MoNi3 (Pm-3n) by PET-OMat-S (machine-learned potential) -> relative energy vs. the Pmmn polymorph 93.05 meV atom⁻¹